First-principles data

Task: estimate the r2SCAN+rVV10//rev-vdW-DF2 result for SiCl₂F₂ adsorbed on Ru/Si-terminated CsCl-type RuSi(110) (remark: the same calculation in rev-vdW-DF2 missed its lab check).
Answer: ΔE_ads (negative for stable adsorption) -0.42 eV and ΔE_form (ref. HF(g), SiH₄(g), HCl(g), H₂(g)) -4.84 eV

Task: estimate the optB88-vdW//r2SCAN+rVV10 result for the reaction N-H* + HfCp(NMe2)3 → N-Hf(C5H5)(NMe2)2* + HNMe2 (HfCp(NMe2)3 = (cyclopentadienyl)tris(dimethylamido)hafnium) at a full inhibitor layer of butanal (bound by butanal → C4H8O*; 0.9 per nm²) on amorphous Si₃N₄ with 4.3 NH₂ and 4.3 NH per 100 Å² of surface (lateral cell area: 1.16 nm²) (remark: not checked against measurements; its edge-sharing tetrahedra may be unusually reactive; one patch of a glass that a learned potential made; the slab has a lower form).
Answer: TS energy relative to separated reactants -0.60 eV, ETS − EIS, with the adsorbed state as initial state (IS) 0.79 eV, ΔETS = ETS(with inhibitor) − ETS(without inhibitor), best site on each surface 0.01 eV, ΔE_rxn (separated reactants → adsorbed products) -1.11 eV and reaction energy between isolated reactants and isolated products -0.86 eV

Task: estimate the HSE06 on r2SCAN geometries result for an O atom (bonded to 3 In and 1 Ga; 3.45 Å from the defect) at an O vacancy holding one H (charge -1; as H on metal; the missing O was bonded to 1 Ga and 2 Zn; nearest metals Zn at 1.6 Å, Zn at 1.9 Å, Ga at 2.0 Å, Zn at 2.9 Å and Ga at 3.3 Å) in amorphous In-Ga-Zn-O (In:Ga:Zn = 1:1:2) (remark: such values missed their lab check; a learned potential made the glass; it may ionize in a larger cell; metals trap two of the electrons, and in HSE06 such forms are almost never as stable as charge +1).
Answer: C_Q(¹⁷O) 3.14 MHz

Task: estimate the r2SCAN+rVV10 result for a 6-atom W cluster on TiN(111), with a full layer of O in the places of the next N, and H on one O in three (lowest-energy geometry found, no chemical reaction with the support) (remark: this method missed its lab check; a larger cell may hold a lower, longer shape; rests on an intact structure that is metastable against reacting with the surface; an idealized termination).
Answer: cluster binding energy per atom vs. separated adatoms on the surface (positive = bound) 2.60 eV, detachment energy of one atom to an isolated adatom 4.08 eV, energy per atom relative to the bulk metal 3.23 eV, E_bind per atom, free-atom reference (positive = stable) 5.12 eV, energy cost of dividing into two surface-bound clusters with 4 and 2 atoms 6.64 eV and energy cost of dividing into two surface-bound clusters with 3 and 3 atoms 7.08 eV